ωB97X-D3(BJ) gives the exchange reaction RhH2F4(g) + BH3(g) → RhH3F3(g) + BH2F(g) (remark: a species has a lower, rearranged form) a length of the newly formed Rh–H bond in the first product of 1.56 Å, a Mayer bond index for the Rh-H bond formed in the first product of 0.78 and a Hirshfeld charge of Rh in the first product of 0.69 e.
ωB97X-D3(BJ) predicts that the gas-phase ligand exchange Rh(EtCp)(CO)2 + AlH3 → RhH(CO)2 + AlH2(EtCp) has a length of the newly formed Rh–H bond in the first product of 1.52 Å, a Mayer bond index for the Rh-H bond formed in the first product of 0.92, a Hirshfeld charge of Rh in the first product of 0.08 e, a length of the newly formed Al–C bond in the second product of 2.22 Å, an Al–C Mayer bond order in the second product (new bond) of 1.87 and an Al Hirshfeld charge (product 2) of 0.39 e.